Simulation summary

At the PBEsol ΔSCF on r2SCAN+rVV10 geometries level, a surface Co atom (bonded to 7 Si, and to C of the adsorbate; 0.5 Å below the adsorbate-free surface's top heavy atom) beside intact adsorbed acetylacetone (enol) on bare CoSi2(111), ending in a Si-Co-Si trilayer (coverage 0.91 per nm²) (remark: its lab check passed, but had no case like this) shows a core-level Co 2p3/2 binding-energy shift (relative to the substrate's own line) of -0.01 eV.
At the PBEsol ΔSCF on r2SCAN+rVV10 geometries level, a surface Co atom (bonded to 9 Co, and to 2 C of the adsorbate; 0.1 Å above the adsorbate-free surface's top heavy atom) beside the adsorbed product of the step aniline → NHPh* + H* (aniline dissociates at a bond to H) on pristine cobalt (0001) substrate (coverage 1.19 per nm²) (remark: its lab check passed, but had no case like this; the product may have lower forms; about the mean of a spin-split line) shows a core-level Co 2p3/2 binding-energy shift (relative to the substrate's own line) of -0.11 eV.